First-principles data

PBE0@PBE gives the (110) surface of SiO2 (I-4) (12.5 Å film) a valence band maximum below the vacuum level of 9.9 eV. As measured, SiO2 (amorphous) has an ionisation energy of 9.4 eV. DFT (LDA) gives MnGaSn intermetallic (P4/nmm) a lattice constant a of 4.036 Å, a lattice constant c of 5.963 Å, a ρ_calc of 8.323 g/cm^3, an average nearest-neighbor distance ⟨d_NN⟩ of 2.575 Å and a closest atom–atom distance of 2.522 Å. DFT-PBE predicts that As3 O16 Sb1 Ta4 (P2) has a formation energy per atom of -2.1 eV atom⁻¹. revPBE predicts that a Pt substitutional on Co in CoNiSi4 (cobalt nickel silicide) (R-3m) (substituted fraction x = 1/4) has a DOS within ~0.4 eV of E_F of 0.229 states/eV per atom. DFT-PBE predicts that Ga substituting for Zn in Zn2Al5 (C2/m) (1 in 10) (remark: doubtful) has a DOS within ~0.4 eV of E_F of 0.361 states/eV per atom. DFT-PBEsol gives the (110) surface plane of ZrTiN2 (zirconium titanium nitride) (P4/mmm) (d_slab = 6.6 Å) an average nearest-neighbor distance ⟨d_NN⟩ of 2.135 Å, a film thickness (nucleus to nucleus) of 4.581 Å and a closest atom–atom distance of 1.999 Å. revTPSS gives NiO (Fm-3m) a DOS within ~0.4 eV of E_F of 0.234 states/eV per atom, a spin polarization P close to the Fermi level of 2.86 % and a maximum local spin moment of 1.634 μB. As measured, it has an ordered moment of 2 μB (for Ni, bulk). WC gives the (110) surface plane of ScTaGe4 (scandium tantalum germanide) (F222) (d_slab = 4.4 Å) a DOS within ~0.2 eV of E_F of 0.600 states/eV per atom. r²SCAN+rVV10 predicts that a neutral O vacancy defect in brucite H2MgO2 (P-3m1) (45-atom supercell) has a calculated widest DOS gap near the Fermi level E_F of 5.328 eV and a calculated HOMO-LUMO gap of 5.328 eV. DFT (r2SCAN) predicts that Ru3Ir intermetallic (P-3m1) has a lattice constant a of 2.715 Å and a lattice constant c of 17.22 Å. PBE+D3(BJ) predicts that a neutral Al vacancy defect (site 3 of 8) in Al8 S3 Se5 (P3m1) (48-atom cell, chemical potentials of the pure elements) has an E_form of 2.6 eV. hybrid DFT (HSE06) gives Li substituting for Cd (next to 1 S and 3 Se) in Cd2Zn2S3Se (P3m1) (1 in 8) a calculated widest DOS gap near the Fermi level E_F of 2.116 eV and a calculated HOMO-LUMO gap of 0.000 eV.